With r2SCAN+U, we obtain for monoclinic TiNbO$_{4}$ (space group #7) a shear modulus of 74 GPa and a Young's modulus of 197 GPa.

Calculations on orthorhombic Bi$_{4}$Ni$_{4}$O$_{11}$ (space group #62) with r2SCAN+U yield a shear modulus of 54.2 GPa and a Young's modulus of 138 GPa.